DFT results

[DFT-r2SCAN] Cl substitution for Si at the (101) TB in MnP-type NiSi, substituting on the most compressed Si site, one solute atom per 1.01 nm² (remark: not checked against measurements): bulk-to-segregation-site energy difference for the solute, substitutional in bulk NiSi as reference (negative = exothermic segregation) = -0.02 eV